Computed values

| crystal | space group | system | functional | remark | result |
|---|---|---|---|---|---|
| HfNi2Si2 | I4/mmm | Sb substituting for Ni, 1 in 10 | DFT-PBEsol | - | substitutional energy 4.10 eV |
| NbRb₂Cl₆(111) surface | Fm3̄m | 11.5 Å slab | DFT-PBEsol | - | E_vac − EF 3.94 eV |
| Ga₉Ir₂Ba | P6/mmm | neutral Ba on the Ir site, 24-atom supercell | DFT-r2SCAN | - | density of states N(E) averaged over approximately EF ± 0.4 eV 0.367 states/eV per atom |
| ZnAgHf | - | (10-10) film, thickness t ≈ 13 Å (ordered-cell indices), Cd substitution at the outermost Ag sites | DFT-PBEsol | - | E_vac − EF 4.34 eV |
| SnCu₂MgTe₄ | P4̄2m | - | BEEF-vdW | - | density of states N(E) averaged over approximately EF ± 0.4 eV 0.219 states/eV per atom |
| Sn₄Au₃Ba₂Ge | P4̄m2 | neutral Au vacancy (5-fold site), pure-element reservoirs, 30-atom supercell | DFT-HSE06 | doubtful: it includes the strain energy of another functional's geometry | E_form 1.47 eV |
| TiCu4 | Pnma | (100) surface, 4.5 Å film | PET-MAD-S 1.6 (machine-learned potential) | - | surface energy γ 1.76 J/m2 |
| ZnMg₃O₄ | P4/nmm | - | DFT-HSE06 | - | lattice parameter along the a axis 2.986 angstrom; length of lattice vector c 16.88 angstrom; mass density 4.465 g/cm3; mean distance to the closest neighbouring atom 2.101 angstrom; minimum interatomic distance 2.090 angstrom |
| Ti₆O(100) surface | Cmmm | 8.8 Å slab | DFT-r2SCAN | - | mean distance to the closest neighbouring atom 2.183 angstrom; film thickness measured between the outermost atomic centers 7.227 angstrom; minimum interatomic distance 2.048 angstrom |
| SnSrO₃ | C222₁ | neutral Sr vacancy (5-fold site), 40-atom supercell | DFT-HSE06 | - | theoretical HOMO-LUMO energy gap ΔEHL 2.297 eV; total magnetization of the cell 2 μB; largest single-site spin moment (m_max) 0.558 μB |
| SnAu₂Ba₂(100) surface | Immm | 4.8 Å slab | DFT-HSE06 | - | ionization potential 2.66 eV |
| Ir₈SiGe₃ | Pm | - | DFT-PBEsol | - | atomic volume 13.9 Å3/atom |